First-principles data

Ba4N2FI (R-3m) by r²SCAN => enthalpy of formation -1.64 eV/atom
CaMgBiCl (R3̄m, No. 166) by r²SCAN+D4 => enthalpy of formation -1.44 eV/atom
YHBrI (R3m, No. 160) by rVV10 => enthalpy of formation -1.62 eV/atom
InGa₂AsSb₂ (P3m1, No. 156) by r²SCAN => enthalpy of formation -0.23 eV/atom
Fe6Co2NiSi3 (Imm2) by optB88-vdW (remark: doubtful: it includes the strain energy of another functional's geometry) => enthalpy of formation -0.29 eV/atom
GaAl₂P₂Sb (I4̄m2, No. 119) by PET-MAD-S 1.6 (machine-learned potential) => enthalpy of formation -0.44 eV/atom
GaInS₃ (Cmc2₁, No. 36) by r²SCAN+D3(BJ) => enthalpy of formation -0.88 eV/atom
GaAl₅N₆ (P31m, No. 157) by GGA-PBEsol => enthalpy of formation -1.32 eV/atom
PbCdSe2 (P-4m2) by HSE => enthalpy of formation -0.55 eV/atom
Cu2InGaS4 (I-42m) by GGA-PBEsol => enthalpy of formation -0.57 eV/atom
Rb₂TaSBr₅ (I4mm, No. 107) by PET-OMAD-S (machine-learned potential) => enthalpy of formation -1.42 eV/atom
ZrTa₂MoB₄ (Pmm2, No. 25) by LDA (remark: doubtful: it includes the strain energy of another functional's geometry) => enthalpy of formation -0.76 eV/atom
CuBi₂F₈ (C2/m, No. 12) by r²SCAN => enthalpy of formation -2.36 eV/atom
Al₅P₂AsSb₂ (R3m, No. 160) by PET-OMat-S (machine-learned potential) => enthalpy of formation -0.34 eV/atom
CuAlSeS (Pm, No. 6) by optPBE-vdW => enthalpy of formation -0.71 eV/atom
BaAgAuF₆ (C2, No. 5) by SevenNet-l3i5 (machine-learned potential) => enthalpy of formation -2.03 eV/atom
CaMg₂Se₃ (Immm, No. 71) by r²SCAN => enthalpy of formation -1.72 eV/atom
BaSnZnSb₂ (Cmc2₁, No. 36) by PET-OMAD-S (machine-learned potential) => enthalpy of formation -0.45 eV/atom
Cs₂YbCl₄ (I4/mmm, No. 139) by HSE => enthalpy of formation -2.32 eV/atom
Ti₂PtPd (Cmmm, No. 65) by r²SCAN => enthalpy of formation -0.76 eV/atom
RbAlO₂ (I4̄2d, No. 122) by mBEEF => enthalpy of formation -2.84 eV/atom
In₄GaAsBi₄ (R3m, No. 160) by r²SCAN => enthalpy of formation -0.10 eV/atom
V₃SnO₈ (Immm, No. 71) by r²SCAN => enthalpy of formation -2.39 eV/atom
LaGa₃Al (I4mm, No. 107) by PET-OMAD-S (machine-learned potential) (remark: doubtful: it relaxed to a cell whose proportions differ from the given one's by over 8%) => enthalpy of formation -0.40 eV/atom
HfSn3S6Te2 (P3m1) by LDA => enthalpy of formation -0.63 eV/atom
AgCuIn2Se2S2 (P1) by HSE => enthalpy of formation -0.58 eV/atom
Hf₃Ir₆Zn₂Ga (Immm, No. 71) by r²SCAN => enthalpy of formation -0.81 eV/atom
Au2ZnGeTe4 (I-42m) by rSCAN (remark: doubtful: it includes the strain energy of another functional's geometry) => enthalpy of formation -0.14 eV/atom
NaScSe₂ (P3̄m1, No. 164) by r²SCAN => enthalpy of formation -1.83 eV/atom
ordered GaAs₀.₈Sb₀.₂ (R3m, No. 160) by LDA => enthalpy of formation -0.27 eV/atom
stannite-type Cu₂HgSnSe₄ by SG4 => enthalpy of formation -0.24 eV/atom
RbCdAs (P4/nmm, No. 129) by PET-MAD-S 1.6 (machine-learned potential) => enthalpy of formation -0.55 eV/atom